Simulation summary

Palladium substituting for vanadium (Pd_V) in zircon-type scandium vanadate (I4_1/amd) (substituted fraction x = 1/8) was studied in PBEsol+SOC, where its net magnetic moment of the simulation cell (spin only) equals 1.002 μB, its highest spin magnetic moment among all atomic sites equals 0.375 μB and its maximum absolute site-resolved orbital moment m_orb equals 0.227 μB.
Within HSE06, LaAlS3 (R-3c) (remark: doubtful: the cell and its end members may not have kept one structure) is found to have a formation energy referenced to the R-3c phases of La2S3 and Al2S3 of 37.13 meV/atom.
Within HSE06, the (100) surface of Ni2ZrGe2 (P4/nmm) (3.8 Å film) is found to have a density of states within about 0.2 eV of the Fermi energy of 0.556 states/eV per atom.
InPS3Se (P1) was studied in HSE06, where its calculated largest gap near EF equals 3.211 eV and its calculated energy gap between occupied and unoccupied states equals 3.211 eV.
Al substituting for Si (5-fold site) in Mg5Si3 (Fmmm) (1 in 12) was studied in LDA, where its density of states within about 0.4 eV of the Fermi energy equals 0.364 states/eV per atom.
Fluorine substituting for oxygen (FO) (site 1 of 3) in CuB2SnO6 (P-1) (substituted fraction x = 1/18) was studied in SOGGA11, where its net magnetic moment of the simulation cell (spin only) equals 2 μB and its highest spin magnetic moment among all atomic sites equals 0.517 μB.
Within LDA, GaBP2 (Pm) is found to have a calculated largest gap near EF of 0.484 eV and a calculated energy gap between occupied and unoccupied states of 0.484 eV.
the Mg2Y3Au3Zn(010) surface (Amm2) (d_slab = 19.5 Å) was studied in HSE06 (remark: doubtful: it includes the strain energy of another functional's geometry), where its specific surface energy equals 1.34 J/m2.